DFT results

otherwise H-covered Si(001)-2×1, with its top three layers of Ge, reaction Cl* + H* → HCl(g) (recombinative desorption) with one atom from each of two neighbouring top atoms that aren't dimerised (GeH-Cl and GeH-H), 2.36 nm² cell by transition-state theory on RPBE//r2SCAN+rVV10 (remark: r2SCAN+rVV10 missed its lab check on barriers; a lower path may exist) → log10 of the rate constant in s⁻¹ at 400 °C 1.7, log10 of the rate constant in s⁻¹ at 600 °C 4.4, log10 of the rate constant in s⁻¹ at 800 °C 6.1, log10 of the rate constant in s⁻¹ at 1000 °C 7.2